Simulation summary

Calculations on Y-substituted m-phase Hf₀.₅Zr₀.₅O₂ (P21/c) with an Y cation fraction of 6.25% and a compensating O-vacancy fraction of 1.56% (clamped to the polar phase's (111) plane at +3% biaxial strain, in its own lowest orientation, one quasi-random Hf15Zr15Y2O63 cell) with r2SCAN+rVV10 (remark: not checked against measurements) yield a computed E_g (counting any defect levels) of 4.21 eV. Calculations on Hf₀.₅Zr₀.₅O₂ in the antipolar Pbca structure with a cation-site Ce doping level of 6.25% (clamped to the polar phase's (111) plane at +2% biaxial strain, in its own lowest orientation, one quasi-random Hf15Zr15Ce2O64 cell) with r2SCAN+rVV10 (remark: not checked against measurements) yield a computed E_g (counting any defect levels) of 2.35 eV. Calculations on polar orthorhombic (Pca21) HfO₂ with Sc on 6.25% of the cation sites and compensating vacancies on 1.56% of the O sites ((001) film at +1% biaxial strain, one quasi-random Hf30Sc2O63 cell) with DFT (PBEsol) (remark: not checked against measurements) yield a computed E_g (counting any defect levels) of 3.53 eV. With HSE06 on r2SCAN+rVV10 geometries, we obtain for perovskite (SrTiO₃)_4 containing 1 Sr-site La and 1 Ti-site Al (lowest arrangement found, (111) film at -2% biaxial strain, space group P1) (remark: not checked against measurements; for one orientation of the dopants) a computed E_g of 3.56 eV.